First-principles data

| compound | case | theory | remark | transition level above valence band of amorphous ZrO2 (+4/+2) [eV] |
|---|---|---|---|---|
| V_O + 2 H near the a-ZrO2/a-Al2O3 interface | at a depth of 0.1 Å in amorphous Al2O3 from interface 1 | DFT-HSE06 | one site in one model; the passivant doesn't stay bonded at the defect; includes a wider rearrangement of the stack; this method missed its lab check | 3.19 |